DFT results

Compound, Case, Functional, Remark, Result
an O vacancy with added H near the interface of amorphous HfO2 on amorphous In2O3, 0.6 Å into the amorphous In2O3 from interface 1, HISS, one site in one model; a lower structure may be missing; the passivant doesn't stay bonded at the defect; includes a wider rearrangement of the stack; not checked against measurements, "ΔE of the passivation reaction with H₂ molecules as reference, EF = midgap of a-In₂O₃ (ΔE < 0 exothermic) -3.44 eV"
3C polytype of SiC (F-43m) with tellurium substituting for 6.25% of the carbon at a dopant density of 3.0×10²¹ cm⁻³, "periodic dopants in charge state q = 0, undoped lattice parameters from r2SCAN, w/o SOC", HSE06 on r2SCAN geometries, not checked against measurements, free-electron density normalized to the dopant density (n/N_dop) 2; computed Eg (undoped host) 2.223 eV
hydrogen transfer from adsorbed CH₃CHCHC to the Si-terminated HfSi(210) surface (b < c < a setting) to form adsorbed CH₃CCHC, -, rev-vdW-DF2, not checked against measurements, reaction energy at infinite separation of the adsorbed species 0.05 eV
near-interface N dangling bond back-bonded to two Si for Si₃N₄ on polar GaN faces, "2.7 Å into the amorphous Si3N4 from interface 1, the Ga face, (0001), of GaN against Si3N4, total charge 0, reaction: N-H + H′2 → N-H′ + HH′", HISS + transition-state theory with a kT/h prefactor, "one path at one site in one model; the bonds that change differ from those named; an end point may not be fully relaxed; more than one step, with one saddle converged; not checked against measurements", decadic logarithm of the ZPVE-corrected rate constant of the reverse reaction in s⁻¹ at 125 °C -5.1; decadic logarithm of the ZPVE-corrected rate constant of the reverse reaction in s⁻¹ at 400 °C 2.5